[r²SCAN] Al3GaP4 (P-43m), sodium replacing aluminum, chemically ordered alloy: QTAIM charge of the Na atom with the defect in the +1 charge state = 0.79 e, QTAIM charge of the Na atom with the defect in the 0 charge state = 0.79 e, QTAIM charge of the Na atom with the defect in the -2 charge state = 0.78 e
[ωB97M-V/SMD//B3LYP-D4] aqueous-phase oxidation of the Si-Si bond of SiF3-Si(SiH3)2GeH3 (SiGe cluster model) by PAA, explicit solvation by 3 extra waters, 1 molar etchant, oxidation in more than one elementary step (remark: this method missed its lab check): Gibbs free energy barrier at 25 °C (largest rise from the reactants or any preceding minimum) = 42.8 kJ/mol, base-10 logarithm of the per-bond Eyring rate in s⁻¹ at 25 °C and an etchant concentration of 1 mol L⁻¹ = 5.3, log10 of the dilute-limit bimolecular TST rate constant per bond in M⁻¹ s⁻¹ at 25 °C = 5.3
[PBEsol ΔSCF on r2SCAN+rVV10 geometries] bare Ge(100), with buckled dimers (p(2×2)), N atom (bonded to 2 C and Ti, and to Ge of the surface; one of 2 alike) of intact adsorbed Ti(NMe2)4, coverage 0.78 per nm² (remark: its lab check passed, but had no case like this): N 1s binding energy (referenced to the vacuum level of the adsorbate-free surface, calibrated to one measured line) = 403.71 eV
[r2SCAN+rVV10] GaN(10-10) with one OH on each top Ga and one H on each top N, after adsorption of 4.1 HCl per nm², lateral cell area of 0.99 nm² (remark: a rebuilt layer, which a real surface needn't reach): highest occupied energy level in the top half of the slab with respect to vacuum = -7.86 eV, lowest unoccupied state in the upper half of the slab, referenced to the vacuum level = -4.88 eV
[r2SCAN+rVV10 with HSE06 band edges] AlGaSb2 (P-4m2), interstitial ruthenium, chemically ordered alloy (remark: a lower state may be missing; a charge may not be stable; such peaks were too low in GaN): peak photon energy emitted if electron capture by the +1 charge state is radiative = 0.74 eV
[rev-vdW-DF2//r2SCAN+rVV10] (01-12) surface of GaF3 with one extra GaF3 unit, ligand transfer F* + SiCl2(CH3)2 → Cl* + SiFCl(CH3)2, which hands Cl to the added Ga atom (originally bonded to 6 F), lateral cell area of 2.01 nm² (remark: not checked against measurements; the product has a lower form): energy of reaction between the separated reactants and the separated products = -0.50 eV
[ωB97M-V/SMD//B3LYP-D4 with 12 explicit outer waters] solution-phase equilibrium [Pt(C5H7O2)(H2O)2]⁺ ⇄ [Pt(C5H7O2)(OH)(H2O)] + H⁺ (solvent: water), ligand, in any protonation state: acetylacetonate (remark: this method missed its lab check; the method's mean absolute error on like measurements is 1.6 log units): pKa value at 25 °C = 4.2, standard reaction free energy ΔG° at 25 °C = 23.8 kJ/mol
[RPBE at r2SCAN's lattice] cubic diamond (C), oxygen at a substitutional site paired with aluminum at a substitutional site, defect charge 0, Cs point symmetry: interatomic distance d_O–C from the defect O, averaged over 2 adjacent C atoms = 1.464 angstrom
[harmonic transition-state theory on r2SCAN+rVV10//rev-vdW-DF2] the reaction MoO(HCl)(NH)* → MoO(NH)* + HCl* on Mo/N-terminated β-Mo2N(001) (remark: the same calculation in rev-vdW-DF2 missed its lab check on barriers; the program warned about an electronic state; no saddle was found on the path): log10 k_f(200 °C) in s⁻¹ = 10.3, log10 k_f(300 °C) in s⁻¹ = 11.2, log10 k_f(400 °C) in s⁻¹ = 11.8, base-10 logarithm of the per-site reverse rate constant in s⁻¹ at 300 °C and unit coverages = 10.0
[r²SCAN] amorphous indium gallium tin oxide (In:Ga:Sn = 4:1:1 in atomic ratio) with interstitial hydrogen, E_F at the CBM, referenced to ½H2 (remark: a learned potential made the glass; not checked against measurements; some of its traps are shallow in r2SCAN, and may ionise in a larger cell): root-mean-square deviation of the formation energy from its site average, charge -1 = 0.60 eV
[transition-state theory on HSE06-D3(BJ)//r2SCAN+rVV10] a-SiO2 slab with a surface OH concentration of 4.1 per nm², reaction O-H* + O-GeBr3* → (O)2GeBr2* + HBr (later ligand exchange; following O-H* + GeBr4 → O-GeBr3* + HBr; the grafted Ge is bonded to one O of the surface), periodic cell with a 1.45 nm² cross section (remark: r2SCAN+rVV10 missed its lab check on barriers; one patch of a glass that a learned potential made): log_10 of the elementary rate constant k in s⁻¹ for passage over the barrier at T = 100 °C = -4.2, log_10 of the elementary rate constant k in s⁻¹ for passage over the barrier at T = 200 °C = -0.8, log_10 of the elementary rate constant k in s⁻¹ for passage over the barrier at T = 300 °C = 1.4, log_10 of the elementary rate constant k in s⁻¹ for passage over the barrier at T = 400 °C = 2.9
[r2SCAN+rVV10] a free-standing (001) film of 6 cation layers cut from monoclinic (P21/c) Hf0.5Zr0.5O2, Hf and Zr in alternate planes, 2×1 cell, bare, doped with 1 Ti for Hf per 53 Å² cell, dopants in the outermost cation layer at the face with the lower vacuum level before doping (remark: not checked against measurements; includes a lasting rearrangement of the host): mean doping-induced bond-vector change in cation layer 1 from the face with the higher pre-doping vacuum level = 0.01 angstrom, mean doping-induced bond-vector change in cation layer 2 from the face with the higher pre-doping vacuum level = 0.01 angstrom, mean doping-induced bond-vector change in cation layer 3 from the face with the higher pre-doping vacuum level = 0.02 angstrom, mean doping-induced bond-vector change in cation layer 4 from the face with the higher pre-doping vacuum level = 0.05 angstrom, mean doping-induced bond-vector change in cation layer 5 from the face with the higher pre-doping vacuum level = 0.18 angstrom, mean doping-induced bond-vector change in cation layer 6 from the face with the higher pre-doping vacuum level = 0.48 angstrom